Simulation summary

Crystal & Case & Theory & Remark & Energy change per molecule added on taking the packing density from 2.48 to 3.73 per nm² (negative if energy is released) [eV] \\
\hline
bare monoclinic ZrO2(001) & ordered monolayer of the phosphonic acid C4H11O3P (R-PO(OH)2 → RPO3H* + H*, R = butyl, H* on a surface anion) & rev-vdW-DF2 & not checked against measurements; the surface may rebuild to a lower form; a small difference, which magnifies errors; at one density or more, protons moved, so the layer isn't quite the equation's product; at one density or more, includes a rearrangement of the surface & -2.8 \\